Computed values

compound; symmetry; measured; method; result
tetragonal Bi₂OTe₂; P4/nmm, No. 129; -; vdW-DF-cx; "crystal density 8.22 g/cm³; E_hull (compound itself excluded from the hull) 99 meV per atom"
EuBr2; Fm-3m; EuBr2 (P4/n): density = 5.44 g/cm³; r²SCAN; "crystal density 5.22 g/cm³; E_hull (compound itself excluded from the hull) 22 meV per atom; energy of cohesion 3.92 eV per atom"